r2SCAN+rVV10 on r2SCAN geometries gives the recoil ejection of Mo from the surface of (110)-oriented molybdenum with 1.2 × 10¹⁴ nitrogen atoms/cm² added to its bare surface (0 K, 0.84 nm² cell, Mo kicked outward along the normal, 10 Mo-Mo and 1 Mo-N bonds to the surface, 1.10 Å below the topmost atom) (remark: the same calculation in r2SCAN missed its lab check on differences between elements' cohesive energies) a frozen-geometry removal energy E_rem of neutral Mo of 7.56 eV.

HSE06 on r2SCAN geometries predicts that the recoil ejection of Cl from the surface of HfO2(-111) (monoclinic), bare slab with 0.8 HCl per nm² added (PKA: outermost Cl with 3 Cl–Hf bonds to the surface, direction: outward normal, cell: 1.31 nm², temperature: 0 K) (remark: not checked against measurements) has a frozen-geometry removal energy E_rem of neutral Cl of 5.41 eV.

RPBE on r2SCAN geometries gives the recoil ejection of O from the surface of fluorinated α-Al2O3(0001) with 5.1 singly coordinated and 5.1 bridging F per nm² (PKA: O with 3 O–Al bonds to the surface, depth from topmost atom: 2.37 Å, direction: outward normal, cell: 1.37 nm², temperature: 0 K) (remark: not checked against measurements) a frozen-geometry removal energy E_rem of neutral O of 9.11 eV.

r2SCAN+rVV10 on r2SCAN geometries predicts that the recoil ejection of F from the surface of rearranged form of amorphous SiO2 with free OH, then modified (added HF: 0.7 per nm²) (kick along the outward normal to the F atom, which has 1 F-Si bond to the surface and is outermost, 1.45 nm² cell at 0 K) (remark: not checked against measurements; a learned potential made the glass) has a frozen-geometry removal energy E_rem of neutral F of 7.10 eV.

RPBE on r2SCAN geometries gives the recoil ejection of GeO from the surface of clean Ge(100)-p(2×2) buckled-dimer surface after addition of 0.8 O atoms per nm² (kick along the outward normal to the group GeO as a whole with ligands that it shared with its neighbours, which has 2 Ge-Ge and 1 O-Ge bonds to the surface and whose Ge lies 0.07 Å below the highest atom, 1.28 nm² cell at 0 K) (remark: the same calculation in r2SCAN missed its lab check on differences between elements' cohesive energies) an energy to remove a neutral GeO fragment to infinity without any relaxation of 3.23 eV.

r2SCAN+rVV10 on r2SCAN geometries predicts that the recoil ejection of H from the surface of Si(110) with a monolayer of H in on-top sites (one per top-layer Si) (25° off-normal (outward) kick at a random open azimuth on the outermost H atom, surface bond count 1 (H-Si), 1.25 nm² surface cell at 0 K) (remark: the same calculation in r2SCAN missed its lab check on differences between elements' cohesive energies) has a frozen-geometry removal energy E_rem of neutral H of 3.50 eV.

r2SCAN+rVV10 on r2SCAN geometries predicts that the recoil ejection of F from the surface of fluorinated wurtzite ZnO(0001), with 5.6 bridging F per nm² (PKA: F with 3 F–Zn bonds to the surface, depth from topmost atom: 0.01 Å, direction: outward normal, cell: 1.08 nm², temperature: 0 K) (remark: not checked against measurements; not converged with the k-mesh) has a frozen-geometry removal energy E_rem of neutral F of 5.47 eV.

PBEsol on r2SCAN geometries predicts that the recoil ejection of ZnBr from the surface of initially bare amorphous InGaZnO4, then modified (O replaced by 2 Br: 0.9 per nm²) (kick along the outward normal to the group ZnBr as a whole with ligands that it shared with its neighbours, which has 2 Zn-O, 1 Zn-Br and 1 Br-Zn bonds to the surface and whose Zn lies 1.53 Å below the highest atom, 1.16 nm² cell at 0 K) (remark: not checked against measurements; a learned potential made the glass) has an energy to remove a neutral ZnBr fragment to infinity without any relaxation of 6.41 eV.